First-principles data

Crystal & Space group & Functional & E_mix (ref. Po₂As₂Se and Po₂Bi₂Se, both R3̄m) [meV/atom] \\
\hline
Po₆Bi₄As₂Se₃ & C2/m & rev-vdW-DF2 & 15.42 \\